At the HSE06 level, the (100) surface of CaRuCoSi2 (I-4m2) (6.0 Å film) (remark: doubtful: it includes the strain energy of another functional's geometry) shows a surface energy of 2.05 J/m². At the LDA level, a Ti2WO6(10-10) slab (P-31m, #162) (film 17.2 angstroms in thickness) (remark: doubtful: it includes the strain energy of another functional's geometry) shows a surface energy of 1.79 J/m². At the PBEsol level, the (110) surface of CsBeCl3 (C2/m) (7.0 Å film) shows a surface energy of 0.11 J/m². At the EAM (force field) level, a CuAuNi2(110) slab (P4mm, #99) (film 7.7 angstroms in thickness) shows a surface energy of 1.43 J/m². At the r2SCAN level, an AgCo2Ir(11-20) slab (R-3m, #166) (film 5.3 angstroms in thickness) shows a surface energy of 1.92 J/m². At the r2SCAN level, a Mo2Nb(110) slab (I4/mmm, #139) (film 6.7 angstroms in thickness) shows a surface energy of 2.97 J/m². At the r2SCAN+D3(BJ)+SOC level, the (11-20) surface of CaPtP (P-6m2) (10.0 Å film) (remark: doubtful: it includes the strain energy of another functional's geometry) shows a surface energy of 1.50 J/m². According to PET-OMAD-S (machine-learned potential), a Sc2SiSe(11-20) slab (R-3m, #166) (film 5.7 angstroms in thickness) has a surface energy of 1.46 J/m².